Within r2SCAN on HSE06 geometries, the O_{N}-Fe_{Ga} associate in wurtzite GaN in P63mc, hexagonal (charge 0, spin 2, about Cs symmetry, nucleus: Ga with 4 N at 1.92 to 1.96 Å, 3.12 Å from the atom with the most spin, mean of 2 alike) is found to have a ⁶⁹Ga nuclear quadrupole coupling eQV_zz/h of -5.02 MHz and a Voronoi spin population of the atom of 0.008 electrons.